Simulation summary

## In₃Se(101̄0) surface (space group R3̄m, #166), film thickness 6.8 Å
LDA results
work function: 4.22 eV